crystal, space group, case, method, remark, result
IrGa2, P-62m, "In substituting for Ga (12-fold site), 1 in 18", vdW-DF-cx, -, mean density of states in a window of roughly ±0.4 eV centred on E_F 0.324 states/eV per atom
Sr4Mg3, "P6/mmm, #191", -, r²SCAN, -, lattice parameter a 6.732 Å; lattice constant c 7.133 Å
Lu3ScGe4, "Cm, #8", -, PBEsol, -, bulk modulus B_0 94 GPa
Ni3CuO, "Pm-3m, #221", "neutral Ni-on-Cu antisite, 40-atom cell", PBEsol, -, average outward movement of the atoms coordinating the defect site -0.006 Å; maximum change in position of a host atom 0.006 Å
Hf6InN, R-3, "(11-20) surface, 12.6 Å film", optB88-vdW, doubtful: it includes the strain energy of another functional's geometry, surface energy σ 2.09 J/m^2
SrCu4As2, "P42/mnm, #136", "Ag-for-Cu substitution, 1 in 16", r²SCAN, -, substitution energy E_sub 0.13 eV
MgPt2Si2, "C2/m, #12", "(010) surface plane, 3.4 Å film", r²SCAN, -, mean density of states in a window of roughly ±0.2 eV centred on E_F 0.571 states/eV per atom
Nb3MoS7Se, R3m, "neutral S vacancy (site 4 of 7), 36-atom cell", r²SCAN+rVV10, -, average outward movement of the atoms coordinating the defect site 0.197 Å; maximum change in position of a host atom 0.584 Å
Al4Zr2C5, R-3m, "N substituting for C (next to 5 Al), 1 in 15", PBEsol, -, substitution energy E_sub -3.45 eV
CuGaTeS, "Cc, #9", -, MACE-MPA-0+D3(BJ) (machine-learned potential), -, "G_Hill 23.62 GPa; Hill-averaged Young's modulus 63.08 GPa; maximum zone-centre phonon frequency ω_max of the modelled cell 307.6 cm^-1; energy of mixing ΔE_mix (reference states: CuGaTe2 and CuGaS2, both in space group I-42d) 41.43 meV per atom; isotropic Poisson ratio (VRH) 0.336; longitudinal sound velocity v_l (polycrystalline) 4.196 km/s"
Y4ScCu5, "P4/mmm, #123", "(101) surface plane, 13.3 Å film", LDA, -, mean density of states in a window of roughly ±0.2 eV centred on E_F 0.809 states/eV per atom
Na3Sr3AsPSb, "P-6, #174", -, MACE-MPA-0+D3(BJ) (machine-learned potential), -, bulk modulus B_0 40 GPa
SrRuO3 (monostrontium ruthenate), "C2221, #20", "Pb-for-Sr substitution (10-fold site), 1 in 8", r²SCAN, -, lattice parameter a 5.608 Å; cell parameter along the b axis 9.599 Å; lattice constant c 9.360 Å; ⟨d⟩ from the doped site to its 10 NNs 2.744 Å; per-atom volume change ΔV/V_0 0.329 %
Ti6Ga2C, "Fm-3m, #225", "(111) surface plane, 4.7 Å film", HISS, -, calculated band-gap energy 0.00 eV
La2Pd4GaAs3, "C222, #21", "In-for-Pd substitution (site 3 of 3), 1 in 12", PET-OMAD-S (machine-learned potential), -, substitution energy E_sub 1.55 eV
Sc4Ru7Ge6, "Im-3m, #229", "Bi-for-Ge substitution, 1 in 12", r²SCAN, -, substitution energy E_sub 1.37 eV
Ta4Nb2C3, "P31m, #157", "neutral Nb monovacancy, 27-atom cell", optPBE-vdW, -, mean density of states in a window of roughly ±0.4 eV centred on E_F 0.447 states/eV per atom
Sc6As3PS2, "C2/m, #12", "neutral P-on-As antisite (site 1 of 2), 36-atom cell, from the pure elements", PBEsol, -, formation energy E_f -0.34 eV
CaRuNiGa2, "I-4m2, #119", -, vdW-DF3-opt1, -, mean density of states in a window of roughly ±0.2 eV centred on E_F 0.334 states/eV per atom
MgPbSnS3, "P3m1, #156", "Al-for-Sn substitution, 1 in 4", TM, -, calculated largest gap near E_F 0.512 eV; calculated HOMO-LUMO energy gap ΔE_HL 0.000 eV
MgAuZn2, "I-4m2, #119", "(100) surface plane, 8.1 Å film", PBEsol, -, electron work function 4.12 eV
Sc4Zn, "I4/mmm, #139", -, PET-OMat-S (machine-learned potential), -, bulk modulus B_0 56 GPa
MnCo4Ge6, "I-42m, #121", "(001) surface plane, 4.3 Å film", PBEsol+DMFT, -, maximum PM-phase persistent d-shell moment 3.963 μB; max. instantaneous d moment 4.030 μB
Ag5Al7, Pm, "neutral Ag vacancy (site 3 of 4), 24-atom cell", r²SCAN, -, mean density of states in a window of roughly ±0.4 eV centred on E_F 0.287 states/eV per atom